We ran rMS-RPBEl on Fe3AlGe2 [P6/mmm] (spins ferromagnetic) and found that its density of states within about 0.4 eV of the Fermi level is 0.468 states/eV per atom, its spin polarisation near the Fermi level is -46.81 % and its largest spin moment on one atom is 1.648 μB.
When In₆N₃PAs₂ [P3m1, trigonal] (P3m1 configuration, 17% heteroatomic pairs) is calculated with r2SCAN, the density of states within about 0.4 eV of the Fermi level is 0.101 states/eV per atom and the energy relative to the P3m1 order with 33% unlike pairs is -13.29 meV/atom.